First-principles data

formula & symmetry & case & functional & remark & result & expt. \\
\hline
Sn$_4$Ge$_3$Si$_3$ & Imm2 & -3% biaxial strain parallel to (001) & PBEsol & - & calculated E$_{gap}$ 0.0 eV & - \\
In$_2$PAs & Pm & +2.4% biaxial strain parallel to (001) & r2SCAN & - & a-axis lattice constant 7.531 Å; length of lattice vector b 4.351 Å; cell parameter along the c axis 10.25 Å; ρ$_{calc}$ 4.975 g/cm³; average distance from each atom to its closest neighbor 2.595 Å; shortest bond length from P to its first coordination sphere 2.567 Å & - \\
Pt4ZrSTe9 & Cm & - & LDA & - & N(E) within ~0.4 eV of E$_F$ 0.303 states/eV per atom & - \\
RuO2 & P42/mnm & +6.75% shear strain between [100] and [001] & PBEsol & - & N(E) within ~0.2 eV of E$_F$ 0.593 states/eV per atom; strain energy E$_s$ 16.87 meV/atom; shear stress 7.788 GPa & - \\
Ta$_5$Nb$_3$Mn$_4$In$_4$ & I4mm & at 7.5 gigapascals & PBEsol & - & optical reflectivity at a wavelength of 589 nm 59.98 %; refractive index at 589 nm 4.371; imaginary part of the refractive index at 589 nm 3.853; refractive index at 193 nm 1.377; imaginary part of the refractive index at 193 nm 2.837 & - \\
Rb$_3$NiO$_2$ & P4$_2$/mnm & uniaxial ε_[110] = +2.25%, ε$_⊥$ = 0 & PBEsol & - & N(E) within ~0.4 eV of E$_F$ 0.470 states/eV per atom; spin polarization P close to the Fermi level -98.00 %; maximum local spin moment 0.756 μB; strain energy E$_s$ 2.314 meV/atom; uniaxial tensile stress (negative in compression) 1.433 GPa & - \\
HfPtO$_4$ & C2/m & - & SevenNet-0+D3(BJ) (machine-learned potential) & without LO-TO splitting & highest optical phonon frequency at Γ 558 1/cm & - \\
GaAl$_6$NSb$_6$ & Cm & - & PBEsol & - & enthalpy of formation -0.1 eV atom⁻¹ & - \\
LaSnO & P4/nmm & - & HSE06 & - & mean atomic volume 23 A^3/atom & - \\
Cd$_4$Mn$_6$TeS$_3$Se$_6$ & Pm & - & PBEsol & - & maximum local spin moment 4.315 μB & - \\
Hf$_6$SnBi$_2$ & P$\bar{6}$2m & uniaxial strain ∥ [0001]: -3% & PBEsol & - & mean atomic volume 22 A^3/atom & - \\
Co$_3$PtCu$_4$ & P2/m & +1.6% biaxial strain parallel to (001), zero out-of-plane strain & PBEsol & - & net spin moment 0.6 Bohr magnetons per atom & - \\
SnS & P2$_1$/m & +2% biaxial strain parallel to (001), zero out-of-plane strain & TASK & - & calculated minimum direct band gap 1.704 eV & unstrained SnS (orthorhombic, Pnma): smallest direct gap 1.3 eV (approximate) \\
AlMn & P4/mmm & - & MS2 & not the ground state & mean atomic volume 13 A^3/atom & - \\
BaCd$_2$Pd & Cmcm & - & PET-OMat-S (machine-learned potential) & - & enthalpy of formation -0.5 eV atom⁻¹ & - \\
C$_{13}$H$_{17}$Br$_2$N$_5$O$_2$Pt & P$\bar{1}$ & - & HSE06+D3(BJ) & doubtful: the cell isn't fully relaxed & mean atomic volume 11 A^3/atom & - \\